First-principles data

Calculations on initially bare monoclinic ZrO2(-111), after adsorbing 10.5 HBr per nm² (1.33 nm² cell) with r2SCAN+rVV10 (remark: a rebuilt layer, which a real surface needn't reach) yield a VBM of the upper half of the slab vs. vacuum of -6.14 eV and an E$_{LUMO}$ − E$_{vac}$ for the upper half of the slab of -3.61 eV.
With HSE06//r2SCAN+rVV10, we obtain for tetragonal SrTiO$_3$(001) with a TiO$_2$ top layer, originally bare, after O-to-Cl substitution of 7.4 O per nm² at 2 Cl per replaced O (1.21 nm² cell) (remark: a rebuilt layer, which a real surface needn't reach) a VBM of the upper half of the slab vs. vacuum of -7.99 eV and an E$_{LUMO}$ − E$_{vac}$ for the upper half of the slab of -4.49 eV.
Calculations on initially bare 4H-SiC(11$\bar{2}$0) slab + 0.9 O nm⁻² (1.07 nm² cell) with r2SCAN+rVV10 (remark: a rebuilt layer, which a real surface needn't reach; this coverage is unstable against its neighbours, or a lower structure was missed; this method missed its lab check on level shifts) yield a VBM of the upper half of the slab vs. vacuum of -5.51 eV and an E$_{LUMO}$ − E$_{vac}$ for the upper half of the slab of -4.09 eV.
With r2SCAN+rVV10, we obtain for HF-modified α-Al$_2$O$_3$(1$\bar{1}$02) (6.6 molecules/nm² adsorbed on the bare surface) (1.22 nm² cell) a VBM of the upper half of the slab vs. vacuum of -8.62 eV and an E$_{LUMO}$ − E$_{vac}$ for the upper half of the slab of -2.79 eV.
Calculations on β-Si$_3$N$_4$(10$\bar{1}$0) (4.5 NH$_2$/nm², 4.5 NH/nm²) after uptake of 1.5 HF/nm² (1.32 nm² cell) with r2SCAN+rVV10 yield a VBM of the upper half of the slab vs. vacuum of -4.92 eV and an E$_{LUMO}$ − E$_{vac}$ for the upper half of the slab of -0.66 eV.
Calculations on initially bare Ge(100), with buckled dimers (p(2×2)), after adsorbing 3.1 I per nm² (1.28 nm² cell) with HSE06//r2SCAN+rVV10 (remark: r2SCAN+rVV10 missed its lab check on level shifts) yield a VBM of the upper half of the slab vs. vacuum of -5.71 eV and an E$_{LUMO}$ − E$_{vac}$ for the upper half of the slab of -4.62 eV.
Calculations on a restructured amorphous SiO$_2$ surface bearing free OH groups following uptake of 5.5 HCl per nm² (1.45 nm² cell) with HSE06//r2SCAN+rVV10 (remark: a rebuilt layer, which a real surface needn't reach; one patch of a glass that a learned potential made) yield a VBM of the upper half of the slab vs. vacuum of -8.66 eV and an E$_{LUMO}$ − E$_{vac}$ for the upper half of the slab of -2.06 eV.
With r2SCAN+rVV10, we obtain for initially bare GaN(10-10), after adsorbing 9.1 HBr per nm² (0.99 nm² cell) (remark: a rebuilt layer, which a real surface needn't reach) a VBM of the upper half of the slab vs. vacuum of -7.08 eV and an E$_{LUMO}$ − E$_{vac}$ for the upper half of the slab of -4.31 eV.
Calculations on hexagonal La$_2$O$_3$(0001) with 5.8 HF nm⁻² adsorbed on the initially clean surface (1.20 nm² cell) with r2SCAN+rVV10 (remark: a rebuilt layer, which a real surface needn't reach) yield a VBM of the upper half of the slab vs. vacuum of -4.57 eV and an E$_{LUMO}$ − E$_{vac}$ for the upper half of the slab of -0.84 eV.
Calculations on diamond(100)-(2×1), with one H on each dimer atom, after replacing 1.0 H per nm² by F (1.01 nm² cell) with HSE06//r2SCAN+rVV10 (remark: r2SCAN+rVV10 missed its lab check on level shifts) yield a VBM of the upper half of the slab vs. vacuum of -5.18 eV and an E$_{LUMO}$ − E$_{vac}$ for the upper half of the slab of -0.57 eV.
With HSE06//r2SCAN+rVV10, we obtain for HF-modified α-MoO$_3$(010) (7.0 molecules/nm² adsorbed on the bare surface) (1.29 nm² cell) (remark: a rebuilt layer, which a real surface needn't reach; the slab may be too thin) a VBM of the upper half of the slab vs. vacuum of -9.52 eV and an E$_{LUMO}$ − E$_{vac}$ for the upper half of the slab of -5.85 eV.
With HSE06//r2SCAN+rVV10, we obtain for initially adsorbate-free monoclinic HfO$_2$($\bar{1}$11) after uptake of 3.1 HCl per nm² (1.31 nm² cell) (remark: a rebuilt layer, which a real surface needn't reach) a VBM of the upper half of the slab vs. vacuum of -8.02 eV and an E$_{LUMO}$ − E$_{vac}$ for the upper half of the slab of -2.23 eV.
With r2SCAN+rVV10, we obtain for the initially clean wurtzite ZnO(10$\bar{1}$0) surface after adsorption of 6.0 H atoms per nm² (1.34 nm² cell) a VBM of the upper half of the slab vs. vacuum of -6.65 eV and an E$_{LUMO}$ − E$_{vac}$ for the upper half of the slab of -4.96 eV.
Calculations on initially bare rutile SnO2(110), after replacing 2.3 O per nm² by S (1.29 nm² cell) with r2SCAN+rVV10 (remark: sensitive to the slab's thickness) yield a VBM of the upper half of the slab vs. vacuum of -7.17 eV and an E$_{LUMO}$ − E$_{vac}$ for the upper half of the slab of -6.45 eV.
Calculations on initially unmodified, bare monoclinic WO$_3$(001) in which 1.8 O per square nanometre have each given way to 2 Br (1.08 nm² cell) with HSE06//r2SCAN+rVV10 yield a VBM of the upper half of the slab vs. vacuum of -7.89 eV and an E$_{LUMO}$ − E$_{vac}$ for the upper half of the slab of -6.37 eV.